First-principles data

CuAu-ordered Ga0.5Al0.5N / GGA-PBEsol / lattice constant a: 3.142 Å / lattice constant c: 4.423 Å / density: 4.744 g/cm³ / mean distance to the nearest neighbour: 1.908 Å / shortest distance from Ga to its first shell of neighbours: 1.948 Å / longest distance from Ga to its first shell of neighbours: 1.948 Å
PbCdSn2S4 (space group C2/m) / r²SCAN / lowest optical phonon at the zone centre (negative if imaginary): -36.61 cm⁻¹
Ga4PAs2Sb (space group I-4) / r2SCAN+rVV10 / formation energy: -0.37 eV/atom
La2CuGeAl6 (space group No. 99) / r²SCAN / volume: 20.2 Å³/atom
Sn4CGe3 (space group No. 156) / HSE / computed band gap: 0.00 eV
ScCu2Zn (space group No. 225), at the lattice parameters of ScAu2Zn / TM / density of states within about 0.2 eV of the Fermi level: 0.676 states/eV per atom / mean Fermi velocity: 4.818 10⁵ m/s
GaAl4PAs4 (space group No. 44), at p = 1.5 GPa / r²SCAN (remark: without LO-TO splitting) / highest zone-center phonon: 440 cm-1
TaSeS (space group No. 10) / rVV10 / density of states within about 0.4 eV of the Fermi level: 0.487 states/eV per atom
CaGe (space group No. 63), at the lattice parameters of CaSn / DFT-LDA (remark: without LO-TO splitting) / highest zone-center phonon: 164 cm-1
ScIn2GaN4 (space group P3m1) / r²SCAN / computed smallest direct gap: 1.260 eV
CrRh4CuGa2 (space group No. 123) / PET-OMat-S (machine-learned potential) / volume: 13.6 Å³/atom
TiNbSe4 (space group No. 10), -1% equibiaxial strain in (001) / HSE06+D3(BJ) / volume: 19.7 Å³/atom